Computed values

When Al1 O2 Pt1 (R-3m) is calculated with BEEF-vdW, the single-crystal elastic constant C13 is 78.50 GPa, the single-crystal elastic constant C33 is 631.5 GPa, the single-crystal elastic constant C44 is 66.67 GPa, the Hill-averaged Poisson ratio is 0.276, the longitudinal sound velocity vl (polycrystalline) is 5.966 km s⁻¹ and the transverse elastic wave velocity in the polycrystal is 3.320 km s⁻¹.
When SrMg2H6 (P4/mmm) is calculated with optB86b-vdW, the single-crystal elastic constant C13 is 30.94 GPa, the single-crystal elastic constant C33 is 82.49 GPa, the single-crystal elastic constant C44 is 16.72 GPa, the Hill-averaged Poisson ratio is 0.264, the longitudinal sound velocity vl (polycrystalline) is 6.054 km s⁻¹ and the transverse elastic wave velocity in the polycrystal is 3.429 km s⁻¹.
We ran rev-vdW-DF2 on Al2 Mg1 Te4 (R-3m) and found that its single-crystal elastic constant C13 is 10.33 GPa, its single-crystal elastic constant C33 is 40.20 GPa, its single-crystal elastic constant C44 is 9.88 GPa and its Hill-averaged Poisson ratio is 0.271.
We ran r²SCAN on B1 Rh1 (P-6m2) and found that its single-crystal elastic constant C13 is 183.6 GPa, its single-crystal elastic constant C33 is 641.8 GPa, its single-crystal elastic constant C44 is 102.6 GPa and its Hill-averaged Poisson ratio is 0.392.
We ran vdW-DF2 on NaK2I3 (P-3m1) and found that its single-crystal elastic constant C13 is 10.69 GPa, its single-crystal elastic constant C33 is 21.26 GPa, its single-crystal elastic constant C44 is 10.24 GPa, its Hill-averaged Poisson ratio is 0.285, its longitudinal sound velocity vl (polycrystalline) is 2.711 km s⁻¹ and its transverse elastic wave velocity in the polycrystal is 1.487 km s⁻¹.
We ran PBEsol on Ag1 Nb1 Pt1 Rh1 (I-4m2) and found that its single-crystal elastic constant C13 is 199.5 GPa, its single-crystal elastic constant C33 is 349.3 GPa, its single-crystal elastic constant C44 is 127.1 GPa, its intraband plasma frequency ωp (isotropic average) is 4.935 eV, its basal-plane Drude plasma energy ħω_p is 4.525 eV and its Drude plasma frequency for light polarized along c is 5.666 eV.
When Zn2Ga2O5 (R3m) is calculated with PBEsol, the single-crystal elastic constant C13 is 111.9 GPa, the single-crystal elastic constant C33 is 294.3 GPa, the single-crystal elastic constant C44 is 49.75 GPa, the Hill-averaged Poisson ratio is 0.367, the longitudinal sound velocity vl (polycrystalline) is 6.409 km s⁻¹ and the transverse elastic wave velocity in the polycrystal is 2.937 km s⁻¹.
When TaNi2Ag (P4/mmm) is calculated with PBEsol, the single-crystal elastic constant C13 is 152.8 GPa, the single-crystal elastic constant C33 is 191.1 GPa, the single-crystal elastic constant C44 is 73.35 GPa and the Hill-averaged Poisson ratio is 0.380.
We ran PBEsol on Al1 Ga2 In1 O6 (R-3) and found that its single-crystal elastic constant C13 is 79.91 GPa, its single-crystal elastic constant C33 is 264.6 GPa, its single-crystal elastic constant C44 is 66.20 GPa, its Hill-averaged Poisson ratio is 0.278, its longitudinal sound velocity vl (polycrystalline) is 7.106 km s⁻¹ and its transverse elastic wave velocity in the polycrystal is 3.941 km s⁻¹.
When Ni1 Ru1 W2 (P4/mmm) is calculated with HSE06, the single-crystal elastic constant C13 is 215.5 GPa, the single-crystal elastic constant C33 is 497.5 GPa, the single-crystal elastic constant C44 is 182.7 GPa and the Hill-averaged Poisson ratio is 0.302.
When SrPdZn2 (R3m) is calculated with PBEsol, the single-crystal elastic constant C13 is 19.28 GPa, the single-crystal elastic constant C33 is 75.94 GPa, the single-crystal elastic constant C44 is 12.41 GPa, the intraband plasma frequency ωp (isotropic average) is 5.661 eV, the basal-plane Drude plasma energy ħω_p is 6.466 eV and the bulk resistivity × MFP, directional mean is 12.30 10⁻¹⁶ Ω m².
We ran HSE06 on TaGeAs (I4mm) and found that its single-crystal elastic constant C13 is 81.34 GPa, its single-crystal elastic constant C33 is 312.5 GPa, its single-crystal elastic constant C44 is 112.0 GPa, its Hill-averaged Poisson ratio is 0.219, its longitudinal sound velocity vl (polycrystalline) is 5.208 km s⁻¹ and its transverse elastic wave velocity in the polycrystal is 3.124 km s⁻¹.
We ran PBEsol on ordered CdS0.2Se0.8 (R3m) and found that its single-crystal elastic constant C13 is 38.17 GPa, its single-crystal elastic constant C33 is 84.96 GPa, its single-crystal elastic constant C44 is 13.60 GPa, its Hill-averaged Poisson ratio is 0.365, its longitudinal sound velocity vl (polycrystalline) is 3.681 km s⁻¹ and its transverse elastic wave velocity in the polycrystal is 1.695 km s⁻¹.
We ran WC on Pb1 Se2 Sr1 (P4/mmm) and found that its single-crystal elastic constant C13 is 14.05 GPa, its single-crystal elastic constant C33 is 123.8 GPa, its single-crystal elastic constant C44 is 15.07 GPa, its Hill-averaged Poisson ratio is 0.270, its longitudinal sound velocity vl (polycrystalline) is 3.673 km s⁻¹ and its transverse elastic wave velocity in the polycrystal is 2.062 km s⁻¹.
We ran PBEsol on Cu1 Ga3 P2 S2 (P-4m2) and found that its single-crystal elastic constant C13 is 66.17 GPa, its single-crystal elastic constant C33 is 122.6 GPa, its single-crystal elastic constant C44 is 56.35 GPa, its Hill-averaged Poisson ratio is 0.282, its longitudinal sound velocity vl (polycrystalline) is 5.789 km s⁻¹ and its transverse elastic wave velocity in the polycrystal is 3.191 km s⁻¹.
We ran PBEsol on Hf1 Li1 Sc2 (P4/mmm) and found that its single-crystal elastic constant C13 is 27.56 GPa, its single-crystal elastic constant C33 is 43.07 GPa, its single-crystal elastic constant C44 is 25.10 GPa, its Hill-averaged Poisson ratio is 0.262, its longitudinal sound velocity vl (polycrystalline) is 3.732 km s⁻¹ and its transverse elastic wave velocity in the polycrystal is 2.118 km s⁻¹.